DFT results

r²SCAN run on Zr2S2SeTe (P3m1), +1% biaxial strain in the (0001) plane finished: average DOS within approximately ±0.2 eV of the Fermi level = 0.227 states/eV per atom
HSE06 run on tetragonal Cd4Co intermetallic (I4/m, No. 87), (001) in-plane biaxial strain of +2.25% finished: average DOS within approximately ±0.2 eV of the Fermi level = 0.284 states/eV per atom, total energy per atom referenced to zero strain = 4.275 meV per atom, average in-plane stress (tensile positive) = 1.493 GPa
HSE06 run on tetragonal ScSi2NbO8 (I-4, No. 82) finished: theoretical direct band gap = 4.455 eV
r²SCAN run on tetragonal PtZn2 intermetallic (I4/mmm, No. 139), with the lattice vectors of PtAu2 finished: ρ0λ along c = 7.481 10⁻¹⁶ Ω m²
PBEsol run on cubic TiCu3 intermetallic (Pm-3m, No. 221) finished: lowest optical-branch frequency at the BZ center (negative for an imaginary mode) = 139.6 cm⁻¹
HSE06 run on trigonal ordered PtSi0.5Ge1.5 (P3m1, No. 156) finished: theoretical band gap = 0.0 eV
HSE06 run on ReVB2 (Amm2) (remark: without LO-TO splitting) finished: top zone-centre optical mode = 757 cm⁻¹
evGW0@r2SCAN run on tetragonal aluminum selenide (Al2Se5) (I4/m, No. 87), -2% [100] uniaxial strain finished: theoretical band gap = 2.7 eV